Li2Nd2Ge3 (space group Cmcm)
functional: DFT-r2SCAN
shear modulus G: 51 GPa
Young's modulus (Y): 122 GPa

BaGe<sub>6</sub> (space group R-3m, No. 166)
functional: r2SCAN+rVV10
remark: with most of the surface rearranged
weighted surface energy of the Wulff shape: 0.85 J/m2
area fraction of the dominant facet family in the Wulff shape: 39 %
equilibrium morphology flatness: 1
elongation of the equilibrium crystal shape: 1.12
equilibrium crystal shape (ECS) sphericity Ψ: 0.96
E<sub>form</sub> (5 nm NP): -0.037 eV per atom